Simulation summary

With TASK, we obtain for Hg5MgS6 (R32, no. 155) an effective mass of electrons of 0.13 m_0.
With MGGAC, we obtain for MgTe (magnesium telluride) (F-43m, no. 216) (external pressure of 3 GPa) an effective mass of electrons of 0.37 m_0.
With PBEsol, we obtain for ZrPbAl2O6 (R3, no. 146) an effective mass of electrons of 1.91 m_0.
Calculations on AlNaSe2 (P-3m1, no. 164) with PBEsol+D3(BJ) yield an effective mass of electrons of 0.38 m_0.
Calculations on C4H10N2O4 (P212121) (-1% biaxial strain in the (001) plane) with rVV10 yield an effective mass of electrons of 3.40 m_0.
Calculations on delafossite silver indium oxide ((11-20) biaxial strain, ε = -1%) with GAM yield an effective mass of electrons of 0.26 m_0.
Calculations on LuNa3Cl6 (R3, no. 146) with HSE06 yield an effective mass of electrons of 0.41 m_0.
With PBEsol, we obtain for KNbO3 (Amm2) (+1.5% shear strain between [001] and [100]) (remark: doubtful: the cells may differ in a second way, such as a distortion that only some of them made, so their differences needn't come from the stated change) an effective mass of electrons of 0.51 m_0.
With optB88-vdW, we obtain for CdI2-type hafnium(IV) selenide (+3% axial strain in the [0001] direction) an effective mass of electrons of 0.46 m_0.
Calculations on GaSF (P3m1, no. 156) (external pressure of 1 GPa) with r2SCAN+D3(BJ) yield an effective mass of electrons of 0.28 m_0.
With mBEEF, we obtain for Te2SeSO8 (Cm) (-2.4% uniaxial strain along [100], other dimensions held) an effective mass of electrons of 0.59 m_0.
With r2SCAN, we obtain for ordered Mg0.125Cd0.5Zn0.375S (P3m1, no. 156) (-1.6% axial strain in the [0001] direction) an effective mass of electrons of 0.20 m_0.
Measurements on SiO2 (amorphous) find an electron mass of 0.5 m_e (film, tunnelling effective mass, thermally grown thin oxide, Fowler-Nordheim tunnelling). Calculations on beta-quartz silicon(IV) oxide (-0.8% axial strain in the [0001] direction) with GLLB-SC yield an effective mass of electrons of 0.56 m_0.
Calculations on Pb3S2Te (C2/m) (C2/m order) with optPBE-vdW (remark: doubtful) yield an effective mass of electrons of 0.16 m_0.
Calculations on BeCd3S4 (I-42m) (+1% uniaxial strain along [110]) with TASK yield an effective mass of electrons of 0.25 m_0.
With r2SCAN+D3(BJ), we obtain for CH4N2O (Pnma, no. 62) (remark: doubtful) an effective mass of electrons of 0.95 m_0.
Calculations on RbYBiH (R3m) with HSE12s (remark: doubtful) yield an effective mass of electrons of 1.47 m_0.
Calculations on LiH3O2 (C2/m, no. 12) with r2SCAN+D4 yield an effective mass of electrons of 0.56 m_0.
Calculations on C8H6N2S6 (P21/c, no. 14) (external pressure of 0.5 GPa) with LDA yield an effective mass of electrons of 0.64 m_0.
Calculations on Mg2CdZn4O7 (R3m) with PBEsol yield an effective mass of electrons of 0.16 m_0.
Calculations on C8H8BrNSe2 (P21, no. 4) with HSE06+D3(BJ) yield an effective mass of electrons of 2.31 m_0.
Calculations on ordered In0.5Ga0.5S0.75Te0.25 (Pm, no. 6) with r2SCAN yield an effective mass of electrons of 0.36 m_0.
Calculations on CsAlCl2Br2 (R3m) with r2SCAN yield an effective mass of electrons of 0.40 m_0.
Calculations on Na3Ba3Sb2Bi (P-62m, no. 189) with HSE06 yield an effective mass of electrons of 0.15 m_0.
With r2SCAN, we obtain for M'-type lutetium orthotantalate ((100) biaxial strain, ε = -2%) an effective mass of electrons of 1.93 m_0.
Calculations on CTe2 (carbon ditelluride) (Pbcn, no. 60) (external pressure of 0.5 GPa) with LDA (remark: doubtful) yield an effective mass of electrons of 0.61 m_0.
Calculations on HfPb2Se4 (I4/mmm, no. 139) with r2SCAN (remark: doubtful) yield an effective mass of electrons of 0.25 m_0.
With r2SCAN, we obtain for ordered Ag2Si0.5Ge0.5S3 (P1, no. 1) an effective mass of electrons of 0.21 m_0.
Calculations on Zn2KI5 (C2, no. 5) with LDA yield an effective mass of electrons of 0.34 m_0.
Calculations on CdAg2SiS2Se2 (C2, no. 5) ((001) biaxial strain, ε = -1.6%) with mBJ yield an effective mass of electrons of 0.24 m_0.
With rVV10, we obtain for C18H8N4O2 (C2/m) (remark: doubtful) an effective mass of electrons of 1.32 m_0.
Calculations on CaTiSeO6 (P312) with TASK yield an effective mass of electrons of 0.94 m_0.